First-principles data

Within HISS, the F_O defect in a-In-Ga-Zn-O with a cation ratio of In:Ga:Zn = 2:2:1 (oxygen site, original nearest neighbors: Ga 1.83 Å, Zn 1.99 Å, In 2.18 Å) (remark: a learned potential made the glass; not checked against measurements; one site in one model) is found to have a (+/-) defect level below the bottom of the conduction band of -0.72 eV. The C interstitial in alpha-germanium selenide in Pnma, no. 62 was studied in r2SCAN+rVV10 with HSE06 band edges (remark: a lower state may be missing; a charge may not be stable), where its E<sub>ZPL</sub> (electron capture, initial charge -1) equals 0.83 eV, its relaxation energy for electron capture in charge state -1 equals 0.20 eV, its average phonon energy for electron capture in charge state -1 equals 28 meV, its lower bound on the electron–phonon coupling strength (Huang–Rhys S) for electron capture at defect charge -1 equals 7.1, its classical electron capture barrier ΔE<sub>b</sub> (initial charge -1) equals 0.50 eV and its full width at half maximum of the emission band at 300 K for electron capture at charge -1 equals 0.25 eV. A Zr vacancy defect in HZO in Pc, no. 7 (total spin moment of 1 μB in the -1 charge state and 0 μB in the -2 charge state) was studied in HISS (remark: such barriers missed their lab check, and real ones can be far lower), where its classical electron capture barrier at charge -1 from the configuration coordinate diagram equals 1.00 eV and its Marcus electron-capture barrier, q = -1 equals 0.88 eV. the gas-phase insertion NbI5 + SiF2 → Nb(SiF2I)I4 was studied in ωB97X-D3(BJ), where its interatomic distance of the former Nb–I bond in the product equals 3.13 Å, its Mayer bond index for the cleaved Nb-I bond in the product equals 0.46, its length of the newly formed Nb–Si bond in the product equals 2.53 Å, its Mayer's bond order for the new niobium-silicon bond in the reaction product equals 0.96, its length of the newly formed Si–I bond in the product equals 2.45 Å and its Mayer's bond order for the new silicon-iodine bond in the reaction product equals 0.96. F on O's site in amorphous In-Ga-Zn oxide (In:Ga:Zn = 10:1:1) (at an O site originally bonded to Zn at 2.03 Å, In at 2.13 Å, In at 2.16 Å, In at 2.37 Å, Fermi level at the conduction band minimum, against ½F2 and ½O2) was studied in DD-PBE0 (remark: a learned potential made the glass; not checked against measurements; one site in one model), where its formation energy at charge +1 equals -1.02 eV and its formation energy at charge -1 equals -0.27 eV. Within CCSD(T)//ωB97X-D3(BJ), the gas-phase electron-impact dissociative ionization IrH(CO) + e⁻ → H⁺ + Ir(CO) + 2e⁻ (remark: not checked against measurements; includes a large, rough spin-orbit shift) is found to have a reaction threshold energy from thermochemistry at 0 K of 16.41 eV. Within HSE06 on r2SCAN geometries, a Ga atom (bonded to 4 O; 2.67 Å from the defect) at an O vacancy holding one H (charge +1; as H on metal; the missing O was bonded to 1 In and 2 Ga; nearest metals In at 2.0 Å, Ga at 2.7 Å, Ga at 2.9 Å, Zn at 3.2 Å and Zn at 3.3 Å) in amorphous InGaZnO4 of low density (4.75 g/cm³) (remark: such values missed their lab check; a learned potential made the glass; includes a lasting rearrangement of the glass) is found to have a ⁷¹Ga quadrupolar coupling constant C_Q of 28.2 MHz. Within LAK on r2SCAN geometries, an O atom (bonded to 3 Ga at 1.80 to 2.08 Å) in amorphous Ga<sub>2</sub>O<sub>3</sub> (a-Ga<sub>2</sub>O<sub>3</sub>) (pristine structure from quench run 1) (remark: such values missed their lab check; a learned potential made the glass) is found to have a ¹⁷O quadrupolar coupling constant C_Q of -3.83 MHz. t-phase Hf<sub>0.5</sub>Zr<sub>0.5</sub>O<sub>2</sub> (P42/nmc) with 12.5% Sb (cation-site basis) and 3.12% compensating O vacancies (O-site basis) (stress-free, Hf<sub>14</sub>Zr<sub>14</sub>Sb<sub>4</sub>O<sub>62</sub> SQS supercell, one configuration) was studied in r2SCAN+rVV10 (remark: this method missed its lab check; the tetragonal cell is distorted, and is tetragonal only on average), where its tr(ε^S)/3 (static, relative) equals 32.2, its lowest principal static κ at fixed strain equals 23.4, its intermediate principal value of the clamped static dielectric tensor equals 34.0 and its maximum principal static dielectric constant, strain-clamped equals 39.1. Within harmonic transition-state theory on RPBE//rev-vdW-DF2, the reaction SiBr2CH3* → CH3* + SiBr2* on Si-terminated TaSi2(10-12) is found to have a log10 k<sub>fwd</sub> (s⁻¹) at 200 °C of 4.0, a log10 k<sub>fwd</sub> (s⁻¹) at 300 °C of 5.5, a log10 k<sub>fwd</sub> (s⁻¹) at 400 °C of 6.5 and a common logarithm of the rate constant of the back reaction in s⁻¹ per site, at 300 °C and unit coverages of 7.3. Within r2SCAN+rVV10//rev-vdW-DF2, the reaction between adsorbed H<sub>2</sub>O and one oxygen adatom forming 2 surface-bound OH species on the (111) face of rhodium (remark: not checked against measurements; the slab's lower magnetic state isn't used) is found to have a reaction energy E<sub>rxn</sub>, non-interacting separate adsorbates of 0.11 eV. the gas-phase reaction SiMe2(NH2)2 → SiMe2(NH2) + NH2 was studied in a collision-limit estimate on r2SCAN-D4//PBE0-D3(BJ) (remark: not checked against measurements), where its log10 of an upper bound on the high-pressure rate constant in s⁻¹ at 200 °C equals -28.6, its log10 of an upper bound on the high-pressure rate constant in s⁻¹ at 300 °C equals -20.4 and its log10 of an upper bound on the high-pressure rate constant in s⁻¹ at 400 °C equals -14.6. Within HSE06+rVV10 on r2SCAN+rVV10 geometries, one Al atom on free-standing monolayer 1H-MoSe2 with O in place of one Se of the upper face (remark: not checked against measurements) is found to have an E<sub>b</sub>(top→bottom) through the sheet, referenced to the landing site of 2.66 eV and an activation energy for passing through the sheet from below, starting from the landing site of 1.75 eV. Within rev-vdW-DF2, adsorbed CN on Co/Si-terminated CoSi<sub>2</sub>(110) is found to have a q<sub>Bader</sub>(ads) of -1.37 e, a Δφ on adsorption at 1.21 nm² per adsorbate of 0.00 eV and a highest-frequency harmonic mode of the adsorbate of 1684 cm-1. the gas-phase reaction WMe6 + H2O → WMe5(OH) + CH4 was studied in PBE0-D3(BJ) (remark: not checked against measurements; the barrier from the reactants' complex may be much higher), where its H<sub>TS</sub> − ΣH(separated reactants) at 298 K, one step equals 40.3 kJ mol⁻¹ and its entropy of the transition state relative to the separated reactants at 298 K and 1 bar, single step equals -169 J/(mol K). the reaction SiHCl* → SiCl* + H* on Si-terminated NiSi2(111) was studied in rev-vdW-DF2 (remark: this method missed its lab check), where its activation energy from the adsorbed reactant equals 0.39 eV. Within transition-state theory on PBE0-D3(BJ), the gas-phase reaction AlCl2(NHEt) → AlHCl2 + HN=CHMe (remark: not checked against measurements; the saddle lies below the separated products) is found to have a log10(k∞/s⁻¹) at 200 °C of -2.6, a log10(k∞/s⁻¹) at 300 °C of 0.1 and a log10(k∞/s⁻¹) at 400 °C of 2.1. Within HSE, arsenic atom replacing sulfur in a free-standing GaS monolayer (remark: such sites, shapes and spins missed their lab check) is found to have a spin magnetic moment per supercell, charge state +1 of 0.0 μ_B, a nearest-neighbour As–Ga distance in charge state +1 of 2.38 Å, a net Bader charge of As in the +1 charge state of -0.48 e, a spin magnetic moment per supercell, charge state 0 of 1 μ_B, a nearest-neighbour As–Ga distance in charge state 0 of 2.40 Å and a net Bader charge of As in the 0 charge state of -0.57 e. V_O near the a-Al<sub>2</sub>O<sub>3</sub>/a-SiO<sub>2</sub> interface (3-coordinated site (all Al) in amorphous Al<sub>2</sub>O<sub>3</sub>, 2.6 Å away from interface 1) was studied in TASK (remark: one site in one model; a nearby site is lower; a lower state of another sort isn't counted; not converged with the cell's size; a lower structure may be missing; the same calculation in HSE06 missed its lab check), where its effective correlation energy U_eff at charge state +1 equals 1.11 eV. Within rev-vdW-DF2, a single platinum adatom on a bare GaN(10-10) surface (remark: the same calculation in r2SCAN+rVV10 missed its lab check on metal adatoms) is found to have an atomic adsorption energy with respect to the isolated atom (negative means binding) of -4.038 eV. The Ta interstitial in c-silicon (charge 0, spin 1/2, about C3v symmetry, nucleus: Ta with 10 Si at 2.45 to 2.81 Å, part of the defect and with the most spin) was studied in HSE (remark: transition-metal guests' couplings missed their lab check; sensitive to the k-mesh; rough, as it's sensitive to the k-mesh; the orbital term is left out, and may be large; the isotropic part lacks core polarization; in a test radical the isotropic part was over 25% off the all-electron value), where its axial component b of the ¹⁸¹Ta hyperfine tensor (A∥ = A<sub>iso</sub> + 2b) equals 17.8 MHz. Within r²SCAN, a Si dangling-bond trap with three C back-bonds near the nitridated SiO<sub>2</sub>/4H-SiC interface on the polar faces (0.7 Å into the 4H-SiC from interface 1, the Si face, (0001), of 4H-SiC against nitrided SiO2) (remark: one site in one model; the same calculation in HSE06 failed its lab check) is found to have an effective correlation energy U_eff at charge state 0 of 1.37 eV. gaseous Pt(CO)3(NH3) (name: amminetricarbonylplatinum) was studied in B2GP-PLYP-D3(BJ)//ωB97X-D3(BJ) (remark: not checked against measurements), where its IP_vert equals 8.64 eV, its adiabatic IE equals 7.66 eV, its EA_vert equals 0.28 eV, its EA (adiabatic, anion made up of loosely associated fragments) equals 1.28 eV and its vertical detachment energy of the anion (weakly bound fragments) equals 1.54 eV. Within HSE06-D3(BJ)//r2SCAN+rVV10, the etch reaction ZrF4(s) + 4 CH4(g) → Zr(CH3)4(g) + 4 HF(g) of bulk ZrF4 in C2/c (remark: only r2SCAN+rVV10 has a lab check's verdict) is found to have a net reaction energy per atom removed of 11.81 eV.